Simulation summary

We ran r²SCAN on CuMnAs (P4/nmm) and found that its formation enthalpy is -0.21 eV atom⁻¹.

We ran r²SCAN on NiCo₅ (P6̄2m) and found that its mean atomic volume is 10.6 A^3/atom.

We ran r2SCAN+rVV10 on AuPaTh₂As₂(011̄1) (P3̄m1) and found that its surface energy per unit area is 1.34 J m-2.

When FeWSi₂ (P2₁) is calculated with r²SCAN (remark: the magnetic order is undecided), the largest local moment is 1.49 Bohr magnetons, the saturation magnetisation μ_0M_s is 0.20 T and the magnitude of the spin polarisation P at the Fermi energy is 40 %.

We ran r2SCAN+rVV10 on BiNa(101) (P4/mmm) and found that its WF is 3.60 eV.

We ran r2SCAN+U on Ca₅MgFe₄C₁₄O₄₀ (P1̄) and found that its bulk modulus B0 is 38 GPa.

We ran r²SCAN on BaY2Mg2C3 (Pm) and found that its mean atomic volume is 23.0 A^3/atom.

We ran r2SCAN+U on AgNi₃Fe₂O₁₀B₂(101) (P2₁/c) and found that its surface energy per unit area is 1.11 J m-2.